C (space group R-3m, rhombohedral), neutral monovacancy (site 2 of 2), simulation box of 36 atoms / optB86b-vdW (remark: doubtful: the moment doesn't fit the electron count, so bands are partly filled on this k-mesh) / theoretical electronic gap between occupied and empty levels: 0.000 eV
NiPtCo$_2$Si$_4$ (space group Pm, monoclinic), Al-for-Si substitution (site 1 of 4), 25% Al-doped / MS2 / density of states within about 0.4 eV of the Fermi energy: 0.334 states/eV per atom
Cu$_3$In$_2$ScO$_6$ (space group C2/m, monoclinic) / LDA+U / theoretical band-gap energy: 1.92 eV
SnGeSe$_4$ (space group P2/m, monoclinic), sheet, 3-layer / optB86b-vdW / theoretical band-gap energy: 0.00 eV
In$_4$NSb$_3$ (space group P-4m2, tetragonal), Cd-for-In substitution (next to 2 N), 25% Cd-doped / PBE / density of states within about 0.4 eV of the Fermi energy: 0.245 states/eV per atom
Al4As3P (space group P63mc) / PBEsol / formation enthalpy: -0.46 eV atom⁻¹
MoTaS$_2$Se$_2$ (space group P-6m2, hexagonal), neutral Se on the Ta site, supercell size: 24 atoms, reference: pure elements / PBE (remark: doubtful: it includes the strain energy of another functional's geometry) / formation energy: 5.17 eV
HfTiN2 (space group P4/mmm) / MACE-MPA-0 (machine-learned potential) / volume per atom: 10.8 A^3/atom
CrSeTe (space group P3m1, trigonal) / rev-vdW-DF2 / unit-cell parameter a: 3.604 Å / c: 6.039 Å / mass per unit volume: 6.322 g cm⁻³ / nearest-neighbor distance averaged over all atoms: 2.544 Å / mean interlayer spacing ⟨d⟩: 6.039 Å
HgCs$_2$F$_4$ (space group I4/mmm, tetragonal), O-for-F substitution (next to 1 Hg), 1 in every 20, with -1.5% equibiaxial strain parallel to (001) in the ordered crystal's frame / r²SCAN (remark: doubtful: it includes the strain energy of another functional's geometry) / substitution energy: 4.03 eV
PdSb2 (space group C2/c), (001) surface, 9.0 Å film / PBEsol / vacuum work function: 4.51 eV
AlInCu$_2$O$_4$ (11-20) (space group P-3m1, trigonal), 7.8 Å thick / HSEsol / theoretical E$_g$ (direct): 1.512 eV
rhombohedral BaTiO3 (space group R3m), N substituting for O, 1 in 21 / r2SCAN+rVV10 (remark: doubtful: it includes the strain energy of another functional's geometry) / substitution energy: 5.20 eV
In$_4$Se$_3$S (space group Cm, monoclinic) / HSE06@PBE / theoretical band-gap energy: 1.00 eV
Au$_2$Na (space group Fd-3m, cubic), Cd-for-Na substitution, 1/8 substitution / PBE / density of states within about 0.4 eV of the Fermi energy: 0.259 states/eV per atom
PtSeTe (10-10) (space group P-3m1, trigonal), 17.0 Å thick / r²SCAN / vacuum work function: 5.32 eV
rock-salt NbC (space group Fm-3m), N substituting for C, 12.5% N / rev-vdW-DF2 / density of states within about 0.4 eV of the Fermi energy: 0.339 states/eV per atom
MoWSTe$_3$ (space group P3m1, trigonal), neutral Mo on the S site, supercell size: 24 atoms, reference: pure elements / PBE (remark: doubtful: it includes the strain energy of another functional's geometry) / formation energy: 4.92 eV
β-Ge$_3$N$_4$ (space group P6$_3$/m, hexagonal), neutral Ge vacancy, Ge-rich limit, 28-atom supercell / LDA (remark: doubtful: it includes the strain energy of another functional's geometry) / formation energy: 10.11 eV
CdMgS$_2$ (11-20) (space group R3m, rhombohedral), 6.1 Å thick / PBEsol / surface energy γ: 0.56 J/m^2
HfSeTe, Sb-for-Se substitution in a sheet, 8.33% Sb-doped / PBEsol / density of states within about 0.4 eV of the Fermi energy: 0.202 states/eV per atom
Be$_5$O$_4$S (space group R3m, rhombohedral), Se-for-S substitution, 1/4 substitution / PBEsol / unit-cell parameter a: 2.854 Å / c: 35.22 Å / average nearest-neighbor distance at the 4-coordinate dopant site: 2.045 Å / atomic volume change ΔΩ/Ω$_0$: 1.237 %
Re3S4Cl (space group P-1), sheet, 2 layers / PET-MAD-S 1.6+D3(BJ) (machine-learned potential) / cleavage energy: 0.32 J/m^2
CoNiSi4 (space group P4/mmm) / PET-OMat-S (machine-learned potential) / volume per atom: 12.9 A^3/atom